Computed values

Within DD-r2SCAN + one-dimensional multiphonon theory with HSE06 coupling, interstitial Li in monoclinic HfO2 in P21/c (net spin 0 μB at charge +1 and 1 μB at charge 0) (remark: one charge is never the lowest (negative U); from an extrapolated curve; near or past the s-wave limit, so it only shows fast capture; such values missed their lab check badly, and real capture can be far faster) is found to have a direct multiphonon capture cross-section at 300 K (electron capture at charge +1) of 9.1e-13 cm².